At the r2SCAN level, an additional C atom in a-Ti₄₂Si₈N₅₀ (mean over cells, at the highest saddle of the easiest endless path) (remark: a learned potential made the glass) shows a distance from C to the nearest host atom of 1.73 Å and a coordination number of C of 4.